Calculated properties

According to PBEsol ΔSCF on r2SCAN+rVV10 geometries, a surface Zn atom (bonded to 3 O, and to O of the adsorbate; 0.1 Å above the adsorbate-free surface's top heavy atom) beside reacted MoO2Cl2 (split into ClMoO2 (on O and Zn) and Cl (on Zn)) on bare wurtzite ZnO(10-10) (coverage 0.75 per nm²) (remark: its lab check passed, but had no case like this; other products may be lower) has a Zn 2p3/2 core-level shift with respect to the substrate line of 0.40 eV.